Calculated properties

crystal & space group & functional & result \\
\hline
AgHP2O6 & C2/c & r2SCAN+rVV10 & E(VB) − E(VB−1) 0.45 eV \\
Li$_{2}$Ba$_{2}$ThS$_{5}$ & No. 12 & r2SCAN+rVV10 shifted to the HSE06 gap & photon energy at which the direct absorption coefficient reaches 1 μm⁻¹ 3.32 eV; computed energy difference ΔE (absorption onset minus band gap) 0.65 eV; photon energy at which the direct absorption coefficient reaches 10 μm⁻¹ 4.12 eV; direct optical absorption coefficient α at λ = 589 nm 0.00 per μm; ideal solar cell efficiency η (thickness L = 0.5 μm, direct absorption) 2.2 % \\